Task: estimate the r2SCAN+rVV10 result for SiH4 adsorbed on amine-functionalized monoclinic HfO2(001) with bridging NH2 and bridging OH at 3.8 and 3.8 per nm², respectively (molecular adsorbate, areal density 0.95 nm⁻²) (remark: the surface is metastable, as it has a lower form).
Answer: shortest bond from adsorbate H to surface Hf 2.64 Å and largest change in Si-H bond length on adsorption 0.005 Å